compound, symmetry, theory, remark, "E_mix (ref. Pb3SSe2 and Pb3STe2, both I4/mmm) [meV per atom]"
orthorhombic Pb6S2Te3Se, Amm2, DFT (r2SCAN), doubtful: the cell and its end members may not have kept one structure, 10.48